Computed values

With DFT-PBEsol, we obtain for diffusion of the pair of substitutional Cl and a vacancy on Al sites along the (211) twin boundary in θ-CuAl2 (remark: not checked against measurements; a lower path may exist) a migration barrier E_m, [011̄] direction of 1.13 eV, an E_m (in-plane, ⊥ [011̄]) of 1.13 eV, an excess migration barrier over bulk for the easiest direction of -0.03 eV and a migration barrier in the easiest direction minus the bulk's, plus the segregation energy of -0.58 eV.

Calculations on diffusion of the pair of substitutional Cl and a vacancy on Ru sites along the Σ5 (210)[001] symmetric tilt grain boundary in CsCl-type RuAl with DFT-r2SCAN (remark: not checked against measurements; may depend on the cell's width) yield a migration barrier E_m, [001] direction of 1.87 eV, an excess migration barrier over bulk for the easiest direction of -0.42 eV and a migration barrier in the easiest direction minus the bulk's, plus the segregation energy of -2.18 eV.